Simulation summary

[EV93] TlCdInBr₆, film with its surfaces parallel to the (11-20) planes, about 10 Å thick, with I for the outermost Br: computed minimum vertical band gap = 2.817 eV
[DFT (LDA)] tetragonal Na₂PdH₄ in I4/mmm, (100) face, 13.1 Å film: computed minimum vertical band gap = 2.094 eV